Calculated properties

Ti2S4Br3Cl [P1] by rVV10 → heat of formation -1.23 eV atom⁻¹
Al1 Ga2 Pt2 [P-3m1] by DFT-PBEsol → average volume per atom 16.1 Å^3/atom
Sr2NiSi3 [Pmm2] by DFT (r2SCAN) → electronic density of states near the Fermi level (within about 0.2 eV) 0.366 states/eV per atom, ħω_p (directional average) 3.376 eV, orientation-averaged ρλ product 23.72 10⁻¹⁶ Ω m²
As1 Ba4 Bi1 O8 [Cmmm] by DFT (r2SCAN) → harmonic mean of the directional hole effective masses 1.151 m_0
As4 Ga1 In3 [P-4m2] by DFT (r2SCAN) → lowest optical phonon frequency at Γ (imaginary shown as negative) 48.90 cm⁻¹
Au1 Zn5 [P-62m], P = 7.5 GPa by hybrid DFT (HSE06) → electronic density of states near the Fermi level (within about 0.2 eV) 0.134 states/eV per atom
Al1 As3 In3 Sb1 [Pmm2] by BEEF-vdW (remark: without LO-TO splitting) → highest optical phonon frequency at Γ 317 cm⁻¹
C2 Ge5 Hf1 Si6 [R3m] by DFT-PBEsol → average volume per atom 18.6 Å^3/atom